DFT results

compound	case	theory	remark	result
Mo growth on Mo(110) by thermal ALD with alternating pulses of Mo(acac)3 and Al(CH3)3	doses: 10 Pa for 2 s then 100 Pa for 10 s, with 5 s purges, acac: acetylacetonate	a mean-field microkinetic model on optB88-vdW//rev-vdW-DF2 (worse than guessing on published processes)	this model missed its lab check; the precursor already loosens a ligand as it lands; the model has no sink for the precursor's carbon, so any that stays limits growth; no growth of Mo, with solid C favoured; that may be false, as this functional puts deposition too far uphill; not yet steady	net Mo growth per cycle (400 °C) 0.00 atoms/nm²
thermal atomic layer deposition of Mo3Si from MoF6, followed by SiHCl3 and then H2, on the Si-terminated Mo3Si(110) surface	doses: 10 Pa for 2 s then 100 Pa for 10 s then 100 Pa for 10 s, with 5 s purges	a mean-field microkinetic model on optB88-vdW//rev-vdW-DF2 (worse than guessing on published processes)	this model missed its lab check; some by-products' volatility is assumed; saturation is unsure, as dense layers rebuild the surface; no growth of Mo3Si; that may be false, as this functional puts deposition too far uphill	net Mo growth per cycle (200 °C) -0.10 atoms/nm²; net Si growth per cycle (200 °C) -0.034 atoms/nm²
thermal ALD process for MoSi2 with MoO2Cl2 as the first precursor and Si2H6 as the second reactant on Si-terminated tetragonal MoSi2(112)	doses: 10 Pa for 2 s then 100 Pa for 10 s, with 5 s purges	a mean-field microkinetic model on optB88-vdW//rev-vdW-DF2 (worse than guessing on published processes)	this model missed its lab check; some by-products' volatility is assumed; saturation is unsure, as dense layers rebuild the surface; no growth of MoSi2, with solid SiO2 favoured; that may be false, as this functional puts deposition too far uphill; not yet steady	net Mo growth per cycle (100 °C) 0.00 atoms/nm²; net Si growth per cycle (100 °C) 0.00 atoms/nm²; net Mo growth per cycle (200 °C) 0.019 atoms/nm²; net Si growth per cycle (200 °C) 0.038 atoms/nm²